Simulation summary

crystal, symmetry, expt., functional, result
thallium monochloride (TlCl), No. 194, "TlCl (Pm-3m): formation enthalpy -204.1 kJ/mol, or -1.058 eV/atom (298 K)", r²SCAN, ΔH_f -1.16 eV/atom
PtIBr, P3m1, -, r2SCAN+D4, volumetric mass density 7.05 g/cc
MgBeSi2N4, No. 82, -, PBE, shear modulus of elasticity 123 GPa; Young's modulus E 305 GPa
K3ReH6, No. 225, -, r²SCAN, current spin polarization along the optimal direction 0.0 %; max. AM spin splitting 0.00 eV; average altermagnetic spin splitting 0.000 eV
CoBO3, R-3c, -, r²SCAN, volumetric mass density 5.01 g/cc; energy relative to competing phases 42 meV per atom; cohesive energy 5.78 eV/atom
LiPF6, R-3, -, r2SCAN0, average volume per atom 10.5 Å³/atom
La2MnPdO6, No. 148, -, r2SCAN+U, average volume per atom 12.5 Å³/atom
Mg3SbAs, No. 160, -, r2SCAN+rVV10, calculated energy gap 1.55 eV
GdAl4, Imma, -, r²SCAN, calculated energy gap 0.00 eV
Mg3TeS2, No. 9, -, r2SCAN+rVV10, average volume per atom 25.6 Å³/atom
Fe7ZnC, No. 119, -, PBE, maximum local magnetic moment 2.78 μ_B; saturation magnetization 1.77 T; Fermi-level spin polarization magnitude 42 %; E(lowest non-FM order) − E(FM) 108 meV per magnetic atom
NaTiO2F, No. 33, -, r²SCAN, ΔH_f -3.14 eV/atom
Cs2CrI2Cl2, No. 64, -, PBE, ΔH_f -1.34 eV/atom
Fe3CoP2, Amm2, -, r²SCAN, ΔH_f -0.37 eV/atom
NiZnAs, F-43m, -, r²SCAN, average volume per atom 14.8 Å³/atom
Y2NF2, P-3m1, -, r2SCAN+rVV10, ΔH_f -3.14 eV/atom